Calculated properties

We ran DD-PBE0 on HSE06 geometries on Ti at the Si position complexed with S at the C position (TiSi–SC) in 4H-SiC (P63mc) (4H polytype, charge 0, spin 1, on the quasi-cubic site of C and the quasi-cubic site of Si, about C3v symmetry, nucleus: S with 3 Si at 2.16 to 2.17 Å and 1 Ti at 2.31 Å, part of the defect, 2.31 Å from the atom with the most spin) and found that its quadrupole coupling eQVzz/h of ³³S is 9.53 MHz and its net spin on the atom (in its Voronoi cell) is 0.118 electrons. When the O self-interstitial complexed with S at the O position (O_i–S_O) in low quartz (SiO2) (charge -1, spin 1/2, about C1 symmetry, nucleus: S with 1 Si at 2.09 Å and 1 O at 2.40 Å, part of the defect and with the most spin) is calculated with PBEsol on HSE06 geometries (remark: this charge is never the stable one), the quadrupole coupling eQVzz/h of ³³S is -34.4 MHz and the net spin on the atom (in its Voronoi cell) is 0.692 electrons. We ran PBEsol on HSE06 geometries on S at the O position (SO) in tetragonal rutile SnO2 (charge +1, spin 1/2, about C2v symmetry, nucleus: S with 3 Sn at 2.36 to 2.40 Å, part of the defect and with the most spin) (remark: this charge is never the stable one) and found that its quadrupole coupling eQVzz/h of ³³S is -17.2 MHz and its net spin on the atom (in its Voronoi cell) is 0.578 electrons. When S at the N position complexed with Fe at the Ga position (SN–FeGa) in hexagonal GaN (charge +1, spin 5/2, about C3v symmetry, nucleus: S with 3 Ga at 2.26 Å and 1 Fe at 2.29 Å, part of the defect, 2.29 Å from the atom with the most spin) is calculated with PBEsol on HSE06 geometries, the quadrupole coupling eQVzz/h of ³³S is 1.19 MHz and the net spin on the atom (in its Voronoi cell) is 0.151 electrons.